{"formula": "LaF3(0001)", "case": "ligand transfer F* + BCl3 → Cl* + BFCl2, which hands Cl to a top La atom (originally bonded to 9 F), 1.33 nm² cell", "xc": "rev-vdW-DF2//r2SCAN+rVV10", "remark": "r2SCAN+rVV10 missed its lab check on barriers", "activation energy from the adsorbed state [eV]": 0.40, "energy of the TS referenced to the separated reactants [eV]": -0.66, "reverse barrier height referenced to the adsorbed products [eV]": 0.35, "overall barrier including desorption (largest rise from any state to a later one) [eV]": 0.41}
{"formula": "Ge(111), with one H on each top Ge atom", "case": "etch step (*Ge)2GeF2 + HF(g) + NH3(g) → (*Ge)GeF3 + *GeH + NH3(g) (HF breaking the Ge-Ge back bond, with NH3 as the proton's relay; once the site has reacted with 1 HF), 1.25 nm² cell", "xc": "HSE06-D3(BJ)//r2SCAN+rVV10 with a ωB97M-V cluster correction", "remark": "r2SCAN+rVV10 missed its lab check on barriers", "activation energy from the adsorbed state [eV]": 1.54, "ΔE‡ measured from the separated reactants [eV]": 0.57, "reverse activation barrier with respect to the adsorbed final state [eV]": 1.00}
{"formula": "otherwise H-covered Si0.75Ge0.25(001)-2×1", "case": "reaction Cl* + H* → HCl(g) (recombinative desorption) at neighbouring atoms of two dimers in one row (Si-Cl and Si-H), 2.41 nm² cell", "xc": "rev-vdW-DF2//r2SCAN+rVV10", "remark": "r2SCAN+rVV10 missed its lab check on barriers; a lower path may exist; one random arrangement of the alloy; the saddle may be that of another motion", "Ea [eV]": 2.91, "Eb,rev referenced to the adsorbed products [eV]": 0.05, "overall energy barrier including desorption (largest rise from any state to a later one) [eV]": 3.11}
{"formula": "TiN(111), with a full layer of O in the places of the next N, and H on one O in three", "case": "reaction O-H* + HfCl4 → O-HfCl3* + HCl (first ligand exchange), 0.93 nm² simulation cell", "xc": "RPBE//r2SCAN+rVV10", "remark": "r2SCAN+rVV10 missed its lab check on barriers; a higher saddle may lie on the way", "activation energy from the adsorbed state [eV]": 0.89, "apparent barrier referenced to separated reactants [eV]": 1.09, "Eb,rev referenced to the adsorbed products [eV]": 1.11, "overall energy barrier including desorption (largest rise from any state to a later one) [eV]": 1.09}
{"formula": "H-covered 4H-SiC(000-1) with bilayer steps", "case": "reaction SiCl2(g) + H* → SiHCl2* (insertion in a surface bond) at a surface Si atom at a step's edge, 2.62 nm² cell", "xc": "ωB97M-V//r2SCAN+rVV10", "remark": "not checked against measurements", "activation energy from the adsorbed state [eV]": 1.07, "apparent barrier referenced to separated reactants [eV]": 0.42, "reverse barrier [eV]": 1.92}
{"formula": "β-Si3N4(0001) with 6.0 NH2 and 6.0 NH per nm²", "case": "reaction N-H* + AlMe2(OiPr) → N-AlMe2* + iPrOH (first ligand exchange), 1.50 nm² cell", "xc": "r2SCAN+rVV10", "remark": "this method missed its lab check on barriers", "activation energy from the adsorbed state [eV]": 1.12, "E(TS) − E(separated reactants) [eV]": -0.76, "reverse activation barrier Ea,r with respect to the adsorbed products [eV]": 0.31, "overall energy barrier including desorption (largest rise from any state to a subsequent one) [eV]": 2.11}
{"formula": "clean W(110) surface", "case": "reaction C2H5O* → C2H4O + H* at a full inhibitor layer of ethanol (bound by EtOH → C2H5O* + ½ H2; 6.7 per nm²), 1.48 nm² periodic slab model", "xc": "RPBE//r2SCAN+rVV10", "remark": "r2SCAN+rVV10 missed its lab check on layers' densities and losses", "Ea [eV]": 0.91, "reaction energy before product desorption [eV]": 0.41, "energy of reaction to the separated products [eV]": 0.09, "gaseous product desorption energy [eV]": -0.33}
{"formula": "amorphous Ta₂O₅ with 4.7 OH/nm²", "case": "reaction MoCl5 → MoCl4* + Cl* at a full inhibitor layer of aniline (bound by aniline + OH* → C6H6N* + H2O; 3.9 per nm²), less one molecule per cell,, 1.27 nm² periodic slab model", "xc": "rev-vdW-DF2//r2SCAN+rVV10", "remark": "not checked against measurements; an unconfirmed saddle; one patch of a glass that a learned potential made; the adsorbed precursor is ionized, so this holds only at about one per cell; the slab has a lower form", "activation barrier from the adsorbed state [eV]": 0.74}
{"formula": "H-passivated GaN(0001), except at the reaction site", "case": "reaction GaCl3(g) + NH2* → NH(GaCl2)* + HCl(g) (exchange with a surface group; the two bonds swap partners) at a surface Ga atom, H coverage of 3/4 monolayer, adjacent Ga-H group, surface supercell of 1.05 nm²", "xc": "ωB97M-V//r2SCAN+rVV10", "remark": "not checked against measurements; the surface rearranged as it relaxed", "activation energy from the adsorbed state [eV]": 1.98, "apparent barrier referenced to separated reactants [eV]": -0.56, "Eb,rev referenced to the adsorbed products [eV]": 0.11, "overall energy barrier including desorption (largest rise from any state to a later one) [eV]": 2.13}
{"formula": "Si(100)-(2×1) slab fully F-capped at the dimers, one F per dimer atom", "case": "etch step F2(g) → F (on a further Ge and a further Si) + F (on a further Si), with the surface's Ge-Si parted (the first reaction of F2 near the Si-Ge back bond of (*Ge)SiF3; once the site has reacted with 2 F2; Ge in place of three of the site's Si neighbours), in-plane supercell area: 1.18 nm2", "xc": "RPBE//r2SCAN+rVV10", "remark": "r2SCAN+rVV10 missed its lab check on barriers; a lower path may exist; another bond may react more easily; the saddle may be that of another motion", "activation energy from the adsorbed state [eV]": 0.33, "energy of the TS referenced to the separated reactants [eV]": 0.46, "reverse barrier [eV]": 5.38, "overall barrier (largest rise from any state to a later one) [eV]": 0.46}
{"formula": "α-cristobalite SiO2(101) with 4.9 single silanols per nm²", "case": "etch step (*O)3Si(OH) + COF2(g) → (*O)3SiF + COF(OH)(g) (COF2 replacing OH), 1.63 nm² cell", "xc": "rev-vdW-DF2//r2SCAN+rVV10", "remark": "r2SCAN+rVV10 missed its lab check on barriers", "activation energy from the adsorbed state [eV]": 1.07, "energy of the TS referenced to the separated reactants [eV]": 0.71, "reverse barrier height referenced to the adsorbed products [eV]": 2.09}
{"formula": "clean Ru(0001) surface", "case": "reaction HfCp(OMe)3 → C8H13HfO3* + H* (by C-H scission; HfCp(OMe)3 = (cyclopentadienyl)trimethoxohafnium), 1.01 nm² periodic slab model", "xc": "RPBE//r2SCAN+rVV10", "remark": "r2SCAN+rVV10 missed its lab check on barriers; crowded by its periodic images", "activation barrier from the adsorbed state [eV]": 0.92, "transition-state energy referenced to the reactants at infinite separation [eV]": 1.29}